Simulation summary

* intermetallic TiBi<sub>2</sub>(101) surface (I4/mcm), 8.9 Å film: DFT-HSE06 work function 4.01 eV
* Co2ZnSi (Fm-3m), (110) surface, 5.9 Å film: vdW-DF-cx calculated band gap 0.00 eV
* monoclinic IrBi₂O₆ (Pc, #7): SevenNet-l3i5 (machine-learned potential) bulk modulus 68 GPa
* intermetallic TaWIr<sub>3</sub>Co<sub>3</sub> (Amm2), Mn<sub>Ir</sub> (site 1 of 2), 1 in 12: DFT-PBEsol density of states within about 0.4 eV of the Fermi level 0.783 states/eV per atom
* BaSr2Te2S (C2/c): DFT-r2SCAN formation energy -2.15 eV per atom
* intermetallic Au<sub>5</sub>Ag (P4/mmm), Mg<sub>Ag</sub>, 1 in 4: optPBE-vdW substitution energy -1.29 eV
* ordered Zn<sub>0.5</sub>Mg<sub>0.25</sub>Cd<sub>0.25</sub>S<sub>0.75</sub>Se<sub>0.25</sub> (Pm): PET-OMat-S (machine-learned potential) shear modulus (Hill average) 23.56 GPa, Young's modulus (Hill average) 62.18 GPa, highest zone-centre vibration of the computed cell 343.2 cm⁻¹, energy of mixing from Zn2Cd2S3Se and Zn2Mg2S3Se in the Pmm2 structure -0.128 meV/atom, Poisson's ratio (Hill average) 0.319, longitudinal speed of sound in a polycrystal 4.732 km/s
* rhombohedral ZnB₂CrO₆ (R-3, #148), neutral B vacancy, 40-atom cell, from the pure elements: DFT-PBEsol formation energy 5.11 eV
* FrAg<sub>2</sub>CuTeS (Cm): DFT-r2SCAN volume 34.9 Å³ per atom
* intermetallic Ti<sub>2</sub>PdZn (F-43m), Sc<sub>Ti</sub> (next to 4 Pd and 4 Ti), 1 in 16: DFT-r2SCAN density of states within about 0.4 eV of the Fermi level 0.735 states/eV per atom, spin polarisation near the Fermi level 53.90 %, net spin moment of the cell 17.91 μB, largest spin moment on one atom 1.291 μB
* RuTlOCl<sub>4</sub>, neutral Vac<sub>Tl</sub> in a sheet, 28-atom cell: DFT (LDA) density of states within about 0.4 eV of the Fermi level 0.547 states/eV per atom
* wurtz-stannite AgCd2GaSe4 (Pmn21), neutral Se vacancy (site 2 of 3), 32-atom cell, from the pure elements: DFT-HSE06 (remark: doubtful: it includes the strain energy of another functional's geometry) formation energy 2.87 eV
* ordered Ga<sub>0.8</sub>Al<sub>0.2</sub>P<sub>0.6</sub>As<sub>0.4</sub>(11-20) surface (R3m), 7.8 Å film: DFT (LDA) (remark: doubtful: it includes the strain energy of another functional's geometry) surface energy 0.90 J/m²
* CrPd12Bi3 (P4/mmm), neutral Pd-on-Bi antisite (site 2 of 2), 32-atom cell, from the pure elements: PET-OMat-S (machine-learned potential) formation energy 0.58 eV
* intermetallic W<sub>7</sub>Cr<sub>6</sub> (R-3m): MACE-MPA-0 (machine-learned potential) elastic constant C44 98.64 GPa, Poisson's ratio (Hill average) 0.336, longitudinal speed of sound in a polycrystal 5.215 km/s, transverse speed of sound in a polycrystal 2.590 km/s, elastic Debye temperature 358.9 K
* aluminum vanadium oxide (Al<sub>2</sub>VO<sub>5</sub>) (Cmcm), (001)-oriented surface, 14.3 Å film: r2SCAN-L net magnetic moment 0.12 μB per atom